compound  symmetry  case  functional  remark  result
amorphous In-Ga mixed oxide with a molar In-to-Ga ratio of 2:1  -  O atom (bonded to 3 In and 1 Ga; 2.57 Å from the defect) at an O vacancy (charge 0; the missing O was bonded to 2 In and 1 Ga; nearest metals Ga at 1.5 Å, In at 1.9 Å, In at 2.4 Å, In at 3.2 Å and Ga at 3.3 Å)  r2SCAN  such values missed their lab check; a learned potential made the glass; the sign means little, as η is near 1  ¹⁷O quadrupolar coupling constant C_Q 1.85 MHz; asymmetry parameter η of the electric field gradient tensor 1
clean iridium (111) surface  -  ordered monolayer of the amine C4H11N (R-NH2 → RNH2*, R = butyl), 3.93 molecules per nm², 1 per cell  rev-vdW-DF2  not checked against measurements; a thicker slab probably binds a little more strongly  energy change per molecule on reaction of the gas with the uncoated surface (negative if energy is released) -1.42 eV; reaction energy per unit area relative to the uncoated surface and gas-phase molecules (negative = favorable) -5.6 eV/nm²
amorphous mixed oxide of indium, gallium and zinc in the atomic proportions 2:1:3  -  O atom (neighbours Zn at 1.96 Å (which has 4 O), In at 2.07 Å (5 O), In at 2.16 Å (5 O), In at 2.37 Å (6 O)), defect-free, quenched sample 6, 1 eV broadening, energy scale calibrated to ZnO's measured peak  LAK with a full core hole on r2SCAN geometries  such values missed their lab check; a learned potential made the glass  O K-edge XANES onset energy at σ = 0.25 Mb 531.31 eV; center of gravity of the O K-edge absorption from 528 to 548 eV 538.40 eV; E_peak (O K-edge XAS, peak 1 of 4) 532.8 eV; energy position of oxygen K-edge XANES peak 2 of 4 535.1 eV; O K-edge XAS peak energy E_peak (3rd of 4) 538.1 eV; oxygen K-edge absorption peak energy (4th of 4 peaks) 544.5 eV
2H-MoTe2 (P63/mmc) with Sb on 2.08% of the Te sites (5.4×10²⁰ cm⁻³)  -  bulk layered crystal, periodic array of neutral dopants, at the undoped r2SCAN+rVV10 lattice, no spin-orbit coupling  LAK on r2SCAN+rVV10 geometries  not checked against measurements; the sampled k-points may miss some valleys  E_V − E_F 0.082 eV; depth of the Fermi level below the CBM 0.961 eV
WCl6* + Si* → WCl5* + SiCl* at the Si-terminated (112) facet of tetragonal WSi2 with 14.5 Si per nm² already preadsorbed  -  1.24 nm² cell  harmonic transition-state theory on optB88-vdW//rev-vdW-DF2  the same calculation in rev-vdW-DF2 missed its lab check on clean surfaces' barriers; the surface itself rearranges; the layer rearranges into a lower form than its reference; the search may have missed a lower arrangement of the layer  common logarithm of the rate constant of the back reaction in s⁻¹ per site, at 300 °C and unit coverages -8.4
hydroxylated α-Al2O3(0001), with 15.3 bridging OH per nm²  -  reaction O-WF5* + H2O → O-WF4(OH)* + HF (co-reactant's ligand exchange; following O-H* + WF6 → O-WF5* + HF; the grafted W is bonded to one O of the surface), 1.37 nm² cell  r2SCAN+rVV10  charges from the smooth valence density  Bader charge on the reacting W atom in the transition state 3.26 e; Bader charge on the reacting F atom in the transition state -0.77 e; Bader charge on the reacting O atom in the transition state -1.25 e; Bader charge on the reacting H atom in the transition state 0.70 e
gas-phase reaction Si(OCH3)2(OH)2 + H2O → Si(OCH3)(OH)3 + CH3OH  -  -  transition-state theory with Eckart tunneling on CCSD(T)//ωB97X-D3(BJ)  the same calculation in ωB97M-V missed its lab check on rates  log₁₀ of the rate coefficient in cm³ molecule⁻¹ s⁻¹ at 100 °C in the high-pressure limit -27.0; log₁₀ of the rate coefficient in cm³ molecule⁻¹ s⁻¹ at 200 °C in the high-pressure limit -24.4; log₁₀ of the rate coefficient in cm³ molecule⁻¹ s⁻¹ at 300 °C in the high-pressure limit -22.7; log₁₀ of the rate coefficient in cm³ molecule⁻¹ s⁻¹ at 400 °C in the high-pressure limit -21.5
(Sr, Zr) co-substituted perovskite BaTiO3 (2 Sr on Ba sites and 2 Zr on Ti sites per 8 formula units)  -  one quasi-random cell, stress-free  r2SCAN+rVV10  not checked against measurements  ΔE vs. 0.75 BaTiO3 (perovskite) + 0.25 SrZrO3 (perovskite) 6.7 meV per formula unit
AlN  -  scandium-lithium pair (ScAl–LiAl), charge 0, spin 1, about Cs symmetry, nucleus: Al with 4 N at 1.87 to 1.88 Å, 1.88 Å from the atom with the most spin, mean of 2 alike  r2SCAN on HSE06 geometries  the isotropic part lacks core polarization  ²⁷Al Fermi contact coupling A_iso -13.3 MHz; b(²⁷Al) = (A_∥ − A_iso)/2 0.34 MHz
breaking of the W-O bond in a cluster model of WO3, WO2(OH)-OWO2OH, on reaction with H3PO4 in the aqueous phase  -  no further explicit waters, etchant at 1 mol/L, a path on which the metal first binds the new group  LC-ωPBE-D3(BJ)/SMD//B3LYP-D4  this method missed its lab check; in ωB97M-V/SMD it lies below a neighboring minimum, so is no barrier from that side; includes the metal's uptake of water; the metal may hold too few waters; forms with a further bridge, which can be much lower, were left out  G_rel of the 3rd TS (W-O bond-breaking step, T = 25 °C, zero at isolated reactants) 3.0 kJ/mol
bare MgO(100)  -  reaction H2O → OH* + H* (dissociative adsorption), 1.41 nm² cell  r2SCAN+rVV10  -  ZPE(adsorbed state before reaction) − ZPE(separated reactants) 0.09 eV
amorphous InGaZnO4 surface carrying 6.9 × 10¹⁴ OH/cm²  -  band of the Ga-O stretch of OH bonded to Ga (one mode per cell) at the reacting site after the step O-SiH2(NHtBu)* + H2O → O-SiH2(OH)* + tBuNH2 (earlier: SiH2(NHtBu)2 binds at O-H and loses NHtBu as tBuNH2), 1.2 nm² cell  rev-vdW-DF2  such values missed their lab check in r2SCAN+rVV10; one small patch, and a learned potential made the glass; the product may have lower forms  vibrational frequency in the harmonic approximation 593 1/cm
bare CoSi2(111), ending in a Si-Co-Si trilayer  -  ordered monolayer of the carboxylic acid C13H26O2 (R-COOH → RCOO* + ½ H2, R = dodecyl), 3.28 molecules per nm², 2 per cell  rev-vdW-DF2  this kind of calculation missed its lab check  monolayer height, measured from the uncoated surface's highest atom to the molecules' highest atom with H omitted 11.5 Å
baddeleyite (ZrO2)  -  cobalt at the zirconium position (CoZr), charge -1, spin 2, about C1 symmetry, nucleus: Co with 5 O at 1.89 to 2.30 Å, part of the defect and with the most spin  r2SCAN on HSE06 geometries  transition-metal guests' couplings missed their lab check; the orbital term is left out, and may be large; in a test radical the isotropic part was over 25% off the all-electron value  ⁵⁹Co isotropic hyperfine parameter a -136 MHz; ⁵⁹Co dipolar hyperfine term A_dip (A_∥ = A_iso + 2A_dip) 39.9 MHz
reactant complex (RC) for the ligand-exchange reaction TaH(CH3O)4 + BH3 → TaH2(CH3O)3 + BH2OCH3 in the gas phase  -  singlet  PBE0-D3(BJ)//ωB97X-D3(BJ)  not checked against measurements  enthalpy change from the free reactants at 298 K -174.1 kJ/mol
wurtzite GaN  P63mc  F on N's site next to F on N's site, charge +1, spin 1/2, about C1 symmetry, nucleus: N with 4 Ga at 1.94 to 1.95 Å, 1.95 Å from the atom with the most spin  PBEsol on HSE06 geometries  this charge is never the stable one; the sign means little, as η is near 1  quadrupolar coupling constant C_Q for nitrogen-14 0.26 MHz
NbC  Fm-3m  in tension along [100], other stresses relaxed  r2SCAN  past the first instability in r2SCAN  true stress σ at a tensile strain of 7.5% 31.2 GPa; true stress σ at a tensile strain of 10% 36.0 GPa; true stress σ at a tensile strain of 12.5% 38.7 GPa; true stress σ at a tensile strain of 15% 39.8 GPa; true stress σ at a tensile strain of 17.5% 39.8 GPa; true stress σ at a tensile strain of 20% 39.0 GPa
NiCl2(10-14) with a single extra NiCl2 formula unit  -  reaction Ni* + 2 Cl* + H(Me2amd)(g) → NiCl(Me2amd)(g) + HCl(g) (Me2amd = N,N'-dimethylacetamidinate) at the added Ni atom (originally bonded to 4 Cl), 1.44 nm² cell  ωB97M-V//r2SCAN+rVV10  r2SCAN+rVV10 missed its lab check on which materials etch  overall reaction energy per removed atom 1.60 eV
ScF3(100), fivefold site  -  ligand transfer F* + HI → I* + HF, which hands I to a top Sc atom (originally bonded to 5 F), 1.62 nm² cell  HSE06-D3(BJ)//r2SCAN+rVV10  r2SCAN+rVV10 missed its lab check on barriers; a barrierless path may exist; a higher saddle may lie on the way; the saddle covers only a later part of the step; the saddle may be that of another motion  E_a from the initial state of the path 0.67 eV; apparent activation barrier relative to the separated reactants -0.24 eV
rock salt-type AlN:Li,Ta (12.5% Li, 12.5% Ta, relative to all cations)  -  stress-free, one quasi-random Al36Li6Ta6N48 cell  LDA  not checked against measurements  cell parameter a 4.087 Å
4H-SiC  -  scandium-arsenic pair (ScSi–AsSi), 4H polytype, charge 0, on the Si site with 4 C at 1.89 to 1.90 Å and the Si site with 4 C at 1.88 to 1.89 Å, atom: C with 2 Si at 1.85 Å, 1 As at 1.88 Å and 1 Sc at 2.17 Å, 1.9 Å from the defect  HSE06 ΔSCF on r2SCAN geometries  such values missed their lab check  ΔE_B(C 1s) relative to the same site in the perfect lattice -0.15 eV; ΔE_B(C 1s) relative to the perfect-crystal C site average -0.12 eV
reaction Mo(N(CH3)2)4* → Mo(CH3NCH2)(N(CH3)2)3* + H* on Si-terminated tetragonal MoSi2(112)  -  -  optB88-vdW//rev-vdW-DF2  this method puts whole depositions too far uphill  energy change of the surface reaction, each species adsorbed on its own -0.37 eV
ordered Ga0.5Al0.5Sb  P-4m2  rhodium at the gallium position (RhGa), an ordered alloy  r2SCAN+rVV10 with HSE06 band edges  a lower state may be missing  zero-phonon line energy E_ZPL for capture of a hole by the defect with charge -1 0.71 eV; Franck–Condon relaxation energy on hole trapping by the -1 charge state 0.11 eV; mean phonon energy ħω for hole capture at q = -1 19 meV; HR factor S, lower limit (h⁺ capture, charge state -1) 6.0; classical energy barrier for hole capture by multiphonon emission at charge -1 0.80 eV; luminescence band width at 300 K for capture of a hole by the defect with charge -1 0.18 eV
the reaction NiCl* + H* → Ni* + HCl* on Ni/Si-terminated NiSi(010) (axes b < a < c)  -  -  harmonic transition-state theory on RPBE//rev-vdW-DF2  the surface itself rearranges  lg(k_f/s⁻¹) at 200 °C, site-normalised, unit coverages -0.2; lg(k_f/s⁻¹) at 300 °C, site-normalised, unit coverages 2.2; lg(k_f/s⁻¹) at 400 °C, site-normalised, unit coverages 3.9; common logarithm of the rate constant of the back reaction in s⁻¹ per site, at 300 °C and unit coverages 11.7
amorphous In-Ga-Zn oxide (In:Ga:Zn = 1:1:4)  -  Ga atom (neighbours O at 1.83, 1.85 and 1.88 Å; H at 1.63 Å; nearest metal Zn at 2.96 Å; 1.63 Å from the defect) at an O vacancy holding two H (charge +2; as one H on metal and a hydroxyl; the missing O was bonded to 1 In, 1 Ga and 2 Zn; nearest metals Ga at 1.9 Å, Zn at 2.0 Å, In at 2.6 Å, Ga at 3.3 Å and Zn at 3.5 Å)  HSE06 on r2SCAN geometries  such values missed their lab check; a learned potential made the glass; the structure isn't a minimum in HSE06; the sign means little, as η is near 1  C_Q(⁷¹Ga) 8.0 MHz; asymmetry parameter η of the electric field gradient tensor 0.98
amorphous SiO2 surface carrying 4.1 × 10¹⁴ OH/cm²  -  band of the rock of CH3 bonded to C (mixed with the rock of CH3 bonded to N; rock of CH2 bonded to C and N; the higher in wavenumber of 2 such; one mode per cell) at the reacting site after the step O-H* + (O)2Hf(NEtMe)2* → (O)3Hf(NEtMe)* + HNEtMe (earlier: Hf(NEtMe)4 binds at O-H and loses NEtMe as HNEtMe, then the grafted group loses NEtMe as HNEtMe to another O-H), 1.5 nm² cell  rev-vdW-DF2  such values missed their lab check in r2SCAN+rVV10; one small patch, and a learned potential made the glass; the product may have lower forms  vibrational frequency in the harmonic approximation 1200 1/cm
(Zn, Si)-codoped w-AlN with Zn on 16.7% and Si on 16.7% of cation sites  -  (0001) film at -2% biaxial strain, one quasi-random Al32Zn8Si8N48 cell, uniform polarization reversal through the layered hexagonal structure  r2SCAN  not checked against measurements  polarization switching barrier 626.3 meV per formula unit; total energy change on polarization reversal with the dopant configuration frozen 0.3 meV per formula unit; spontaneous polarization P_s (half the switched charge along c) 146.9 μC/cm²
amorphous mixed oxide of indium, gallium and zinc in the atomic proportions 1:4:1  -  O atom (bonded to 3 Ga; 2.10 Å from the defect) at an O vacancy holding one H (charge -1; as H on metal; the missing O was bonded to 3 Ga; nearest metals Ga at 1.7 Å, Ga at 1.7 Å, Ga at 1.7 Å, Ga at 3.5 Å and Ga at 3.7 Å)  LAK on r2SCAN geometries  such values missed their lab check; a learned potential made the glass; metals trap two of the electrons, and in HSE06 such forms are almost never as stable as charge +1  ¹⁷O quadrupolar coupling constant C_Q 5.89 MHz
clean (100) surface of TiN  -  one impact of a neutral 25 eV Cl atom, incident along the normal, on a line that passes 1.08 Å from N at the top and 1.12 Å from Ti 0.2 Å below the top, slab at 0 K, depths below the host's highest atom, negative above it  r2SCAN molecular dynamics  the total energy wasn't well conserved; one trajectory, not a mean  projectile kinetic energy E_k at time 0.7 fs 27.83 eV; projectile kinetic energy E_k at time 5.8 fs 28.17 eV; projectile kinetic energy E_k at time 10.9 fs 27.34 eV; projectile kinetic energy E_k at time 16.3 fs 21.37 eV; projectile kinetic energy E_k at time 21 fs 10.60 eV; projectile kinetic energy E_k at time 24.9 fs 6.01 eV
the second transition state in the aqueous cleavage of the In-N bond of InCl2(H2O)-NHIn(OH)2(H2O) (a cluster model of InN) by H2O2 (keeping its O-O bond)  -  3 further explicit waters, etchant at 1 mol/L, a path on which the metal first binds the new group; at this point: In-N breaks and 2 H transfers  ωB97M-V/SMD//B3LYP-D4  -  Wiberg bond index of the In–N bond to the leaving group 0.12; IAO-derived charge of the indium center 1.29 e; partial charge on the leaving nitrogen from intrinsic atomic orbital analysis -1.02 e
clean (110) surface of InP  -  surface P atom (bonded to 3 In, and to Zn of the adsorbate; 0.3 Å below the adsorbate-free surface's top heavy atom) beside the adsorbed product of the step ZnEt2 → ZnEt* + Et*, coverage 0.68 per nm²  HSE06 ΔSCF on r2SCAN+rVV10 geometries  its lab check passed, but had no case like this; the product may have lower forms  E_B(P 2p3/2) (adsorbate-free surface E_vac = 0, calibrated to one experimental line) 133.50 eV; P 2p3/2 relative binding energy (substrate line set to zero) 0.16 eV
Ge  -  vacancy-carbon pair (VGe–CGe), at the measured lattice, charge -1, spin 1/2, about Cs symmetry, nucleus: Ge with 4 Ge at 2.44 to 2.48 Å, 3.55 Å from the atom with the most spin  DD-PBE0 on HSE06 geometries  sensitive to the k-mesh; the isotropic part lacks core polarization  ⁷³Ge Fermi contact hyperfine interaction -10.3 MHz; anisotropic ⁷³Ge hyperfine coupling constant b (A∥ = a + 2b) -2.41 MHz